First-principles data

[PBE0-D3(BJ)//ωB97X-D3(BJ)] gaseous SiF3(OPh), name: trifluoro(phenoxy)silane (remark: not checked against measurements): vertical ionization energy = 9.06 eV, IP_ad = 8.67 eV
[HISS] HfZrO4 (Pc), vacancy of Zr, net spin 0 μB at charge -2 and 1 μB at charge -3, in a metastable form at charge -3 (remark: a lower electronic state was found; one charge is never the lowest (negative U); from an extrapolated curve; such values missed their lab check): ΔE_rel at q = -3, initial geometry q = -2 = 4.94 eV